First-principles data

* Sr2TlInCl2Br4 (Pm): GW (G0W0 from r2SCAN) calculated band gap 4.78 eV